Q: What does DFT-r2SCAN give for a neutral Ga-on-Al antisite (site 3 of 4) in Ga3Al4P6As (space group R3m) (56-atom cell)?
A: The average outward displacement of the defect's nearest neighbors is 0.000 Å and the maximum atomic displacement in the host lattice is 0.004 Å.

Q: What does DFT-PBEsol give for the (001) face of CrIr$_{4}$ (space group I4/m, #87) (7.5-Å-thick slab)?
A: The net magnetic moment μ is 0.14 μB/atom.

Q: What does DD-r2SCANH give for CrZnSF$_{5}$ (space group P1, #1)?
A: The computed width of the largest electronic gap close to E$_{F}$ is 4.131 eV, the computed energy of the lowest unoccupied state relative to the highest occupied state is 4.131 eV and the maximum local spin moment is 2.598 μ_B.

Task: estimate the DFT-r2SCAN result for substitutional zirconium (ZrRh) in face-centered cubic rhodium (1-in-27 replacement).
Answer: a 3.821 Å, average nearest-neighbor distance at the 12-coordinate dopant site 2.706 Å and relative change in mean atomic volume 1.668 %

Task: estimate the DFT-PBEsol result for the (010) surface of Rb2Na3Br5 (space group C2/m) (4.5 Å film).
Answer: computed minimum direct band gap 4.208 eV

Task: estimate the DFT-r2SCAN result for the (101) face of Co$_{4}$PdAl$_{5}$ (space group P4/mmm, #123) (8.3-Å-thick slab).
Answer: vacuum work function 4.16 eV

Task: estimate the PET-OMat-S (machine-learned potential) result for lead incorporated on the silicon sublattice (PbSi) in CaIrAl$_{4}$Si$_{2}$ (space group P4/mmm, #123) (1-in-8 replacement).
Answer: energy of substitution 1.29 eV

Task: estimate the DFT-r2SCAN result for the (100) face of Fe$_{7}$Ir (space group I4/mmm, #139) (6.0-Å-thick slab).
Answer: net magnetic moment μ 2.65 μB/atom

Task: estimate the DFT-HSE06 result for ordered Zr$_{0.5}$Ti$_{1.5}$Mn (space group P4/mmm, #123).
Answer: computed electronic band gap 0.00 eV

Task: estimate the HSE12s+SOC result for a slab cut parallel to the (100) plane of Sc$_{2}$Pt$_{2}$Ga (~8 Å thick, indexed on the ordered crystal's axes, outermost Ga replaced by Sn).
Answer: computed electronic band gap 0.00 eV

Q: What does DFT (LDA) give for the (110) face of aluminum antimonide (AlSb) (space group P4$_{2}$/mnm, #136) (13.3-Å-thick slab)?
A: The ionization energy is 5.10 eV.
As measured, AlSb (F-43m) has an ionisation energy of 5.22 eV (single crystal, (110) face, 2e+17 carriers per cm³, 300 K, p-type, photoemission threshold).

Q: What does rev-vdW-DF2 give for a 2D slab of Hf$_{2}$ZrNbS$_{8}$ (space group Pm, #6) (1-layer-thick film)?
A: The computed electronic band gap is 0.00 eV.